Simulation summary

Calculations on Ru-doped Σ5 (310)[001] symmetric tilt grain boundary in fcc Ir (substituting for Ir, 4.28 solute atoms per nm²) with PBEsol with spin–orbit coupling + Landauer transport (remark: the same calculation in r2SCAN missed its lab check on pure metals' clean boundaries; may not be converged) yield a ΔRA relative to the clean boundary of 0.038 fΩ m², an area-normalized resistance of 0.863 fΩ m², an average probability of electron reflection of 62.7 % and an area-normalized Landauer conductance of 0.7265 ×10¹⁵ S/m². With r2SCAN + Landauer transport, we obtain for Mn-for-Ti substitution at the (101) twin boundary of C54-TiSi₂ (1.24 solute atoms per nm², with a the shortest axis and c the longest) (remark: this method missed its lab check on pure metals' clean boundaries; what a magnetic solute adds depends strongly on the functional; the functionals differ on the solute's moment; may not be converged) a ΔRA relative to the clean boundary of 0.549 fΩ m², an area-normalized resistance of 1.53 fΩ m², an average probability of electron reflection of 49.6 % and an area-normalized Landauer conductance of 0.3241 ×10¹⁵ S/m². With LAK + Landauer transport, we obtain for the Σ17 (530)[001] symmetric tilt boundary in bcc tungsten containing chlorine impurities (substituting for W, 3.42 solute atoms per nm²) (remark: the same calculation in r2SCAN missed its lab check on pure metals' clean boundaries; the solute changed the boundary's structure; may not be converged) a ΔRA relative to the clean boundary of 0.33 fΩ m², an area-normalized resistance of 2.10 fΩ m², an average probability of electron reflection of 60.6 % and an area-normalized Landauer conductance of 0.2890 ×10¹⁵ S/m².